First-principles data

We ran revPBE on rhombohedral Ta2Nb2C3Si in R3m, #160 and found that its density of states within about 0.2 eV of the Fermi energy is 0.528 states/eV per atom.
Experiment gives Mn3ZnN (Pm-3m) an ordered moment of 1 μB (cubic, for Mn, 4.2 K, Mn II site). When Mn3ZnN in Pm-3m is calculated with revPBE (remark: not the ground state), the density of states within about 0.2 eV of the Fermi energy is 0.911 states/eV per atom, the near-EF spin polarization is -19.70 % and the highest spin magnetic moment among all atomic sites is 1.557 μB.
When rhombohedral La2CoNi in R3m, #160 (under an applied pressure of 2 GPa) is calculated with WC, the density of states within about 0.2 eV of the Fermi energy is 1.192 states/eV per atom.
We ran GGA-PBEsol on GaSnC2 in R-3m (at 7.5 GPa) and found that its density of states within about 0.2 eV of the Fermi energy is 0.452 states/eV per atom and its average Fermi velocity is 6.434 10⁵ m/s.
We ran RPBE on trigonal GeSn5 in P3m1, #156 and found that its density of states within about 0.2 eV of the Fermi energy is 0.098 states/eV per atom.
When D022 TaAl3 in I4/mmm is calculated with GGA-PBE, the density of states within about 0.2 eV of the Fermi energy is 0.165 states/eV per atom and the average Fermi velocity is 3.452 10⁵ m/s.
We ran r²SCAN on trigonal Cu2AuCl3 in P-3m1, #164 (remark: doubtful) and found that its density of states within about 0.2 eV of the Fermi energy is 0.187 states/eV per atom.
We ran LDA on fluorite-type LuH2 (+1.5% biaxial strain parallel to (110)) and found that its density of states within about 0.2 eV of the Fermi energy is 0.196 states/eV per atom, its average Fermi velocity is 7.033 10⁵ m/s, its strain energy Es is 2.953 meV atom⁻¹ and its avg. in-plane stress (+ = tension) is 3.191 GPa.
We ran GGA-PBE on Bi2FeAlO6 in C2/m (at 8 GPa) and found that its density of states within about 0.2 eV of the Fermi energy is 0.276 states/eV per atom and its near-EF spin polarization is -65.31 %.
When tetragonal VTaO4 in I-4m2, #119 is calculated with GGA-PBE, the density of states within about 0.2 eV of the Fermi energy is 0.461 states/eV per atom, the near-EF spin polarization is 90.51 % and the highest spin magnetic moment among all atomic sites is 1.460 μB.
We ran PBE+D3(BJ) on hexagonal WTiSe2Te2 in P-6m2, #187 and found that its density of states within about 0.2 eV of the Fermi energy is 0.515 states/eV per atom.
We ran GGA-PBEsol on AuCu3-type LaPb3 (+2% biaxial strain parallel to (001)) and found that its density of states within about 0.2 eV of the Fermi energy is 0.651 states/eV per atom and its avg. in-plane stress (+ = tension) is 1.138 GPa.
When tetragonal NbSi4C5 in I-4m2, #119 (-0.5% uniaxial deformation along [001]) is calculated with GGA-PBE, the density of states within about 0.2 eV of the Fermi energy is 0.293 states/eV per atom, the strain energy Es is 0.240 meV atom⁻¹ and the uniaxial stress (+ tensile, − compressive) is -1.308 GPa.
We ran LDA on TiAg in Pm-3m and found that its density of states within about 0.2 eV of the Fermi energy is 1.504 states/eV per atom, its average Fermi velocity is 2.264 10⁵ m/s, its near-EF spin polarization is 1.71 % and its highest spin magnetic moment among all atomic sites is 0.519 μB.
We ran GGA-PBEsol on Fe4Co in Fmmm (+3% uniaxial strain along [100]) (remark: doubtful) and found that its density of states within about 0.2 eV of the Fermi energy is 1.006 states/eV per atom.
When tetragonal Sr2SbTaO6 in P4/mmm, #123 (under an applied pressure of 8 GPa) is calculated with r²SCAN (remark: doubtful: the k-mesh, or the interpolation on it, may be too coarse), the density of states within about 0.2 eV of the Fermi energy is 0.238 states/eV per atom.
We ran LAK on monoclinic Ta5NbN3 in Cm, #8 and found that its density of states within about 0.2 eV of the Fermi energy is 0.318 states/eV per atom.
When A15 Mo3Ga is calculated with GGA-PBEsol, the density of states within about 0.2 eV of the Fermi energy is 0.449 states/eV per atom.
When orthorhombic ordered Nb0.25Ta0.75Si in Pmmm, #47 is calculated with r²SCAN, the density of states within about 0.2 eV of the Fermi energy is 0.369 states/eV per atom.
When tetragonal SrSnBi2 in I4/mmm, #139 (-0.8% uniaxial deformation along [110]) is calculated with GGA-PBEsol, the density of states within about 0.2 eV of the Fermi energy is 0.592 states/eV per atom, the strain energy Es is 0.230 meV atom⁻¹ and the uniaxial stress (+ tensile, − compressive) is -0.402 GPa.
We ran vdW-DF on hexagonal ScNbTe4 in P-6m2, #187 and found that its density of states within about 0.2 eV of the Fermi energy is 1.090 states/eV per atom.
We ran rSCAN on tetragonal FePtNi2 in P4mm, #99 and found that its density of states within about 0.2 eV of the Fermi energy is 1.040 states/eV per atom, its average Fermi velocity is 3.245 10⁵ m/s, its near-EF spin polarization is -67.58 % and its highest spin magnetic moment among all atomic sites is 3.100 μB.
We ran GGA-PBEsol on cubic Sc2PdIn in F-43m, #216 (remark: doubtful: a missing or small moment may come from starting with too little spin, or none) and found that its density of states within about 0.2 eV of the Fermi energy is 1.671 states/eV per atom and its average Fermi velocity is 0.976 10⁵ m/s.
We ran revTPSS on TiHfCSi in R3m (at 6 GPa) and found that its density of states within about 0.2 eV of the Fermi energy is 0.355 states/eV per atom and its average Fermi velocity is 5.249 10⁵ m/s.